Calculated properties

[PET-OMat-S (machine-learned potential)] LiSr2AgP2 (space group No. 51): volume = 23.1 Å³/atom
[DFT (PBEsol)] NbCu3Al (space group Cmcm), -1.5% uniaxial strain along [001]: volume = 13.3 Å³/atom
[DFT (r2SCAN)] Ba3In2O6 (space group No. 139), -2.4% biaxial strain in the (001) plane: median energy of the optical transitions = 8.477 eV, energy relative to the unstrained cell = 14.77 meV/atom, mean in-plane stress, positive in tension = -5.631 GPa
[DFT (r2SCAN)] Ag3Zn6Ga2BO12 (space group No. 23), +1.5% biaxial strain in the (010) plane: lattice constant a = 4.894 Å, lattice constant b = 8.021 Å, lattice constant c = 14.57 Å, density = 6.145 g/cm³, mean distance to the nearest neighbour = 1.870 Å, shortest distance from Zn to its first shell of neighbours = 1.987 Å
[PBEsol+DMFT] NbW3Se7Te (space group No. 156): largest lasting moment of a d shell in the paramagnet = 0.238 μB, largest instantaneous moment of a d shell = 1.711 μB, mass enhancement of the quasiparticles = 1.119
[hybrid DFT (HSE06)] Ba2CdSe2F2 (space group No. 115), +3.6% shear strain between [100] and [001]: mean distance to the nearest neighbour = 2.647 Å, shortest distance from Ba to its first shell of neighbours = 2.616 Å, longest distance from Ba to its first shell of neighbours = 2.661 Å
[hybrid DFT (HSE06)] U2O2Te (space group No. 139): net moment = 1.20 μB/atom
[SevenNet-0+D3(BJ) (machine-learned potential)] SrGdF5 (space group P4/mmm): volume = 13.6 Å³/atom
[DFT (PBEsol)] MgTiN2 (space group R-3m): energy of formation = -1.46 eV/atom
[r²SCAN-L] ZrCu4Cd (space group No. 216): volume = 14.6 Å³/atom
[DFT (PBEsol)] ZnPb4Te2Se3 (space group No. 8) (remark: doubtful: the gap is so narrow that the bands may be inverted): hole mass (harmonic mean over directions) = 0.227 m_e
[DFT (PBEsol)] NiCo6Ge (space group No. 187), +1.5% biaxial strain in the (0001) plane: density of states within about 0.2 eV of the Fermi level = 1.138 states/eV per atom, spin polarisation near the Fermi level = -70.27 %, largest spin moment on one atom = 1.495 μB, energy relative to the unstrained cell = 6.685 meV/atom, mean in-plane stress, positive in tension = 6.353 GPa